Crystal  Symmetry  Method  Remark  Energy of mixing ΔE_mix (reference states: ZnSnO₃ and ZnSiO₃, both in space group R3̄) [meV atom⁻¹]
ordered ZnSn₀.₅Si₀.₅O₃  R3  SCAN  doubtful: it includes the strain energy of another functional's geometry  36.31